Calculated properties

monoclinic Sr₂Cu₆Sn (space group C2/m, monoclinic) by PET-OMat-S (machine-learned potential) → lowest optical phonon at the zone centre (negative if imaginary) 68.23 cm⁻¹
orthorhombic AgCuCoSn (space group Pmmm, orthorhombic), +3% [010]/[100] shear strain by DFT (PBEsol) → lowest optical phonon at the zone centre (negative if imaginary) 76.91 cm⁻¹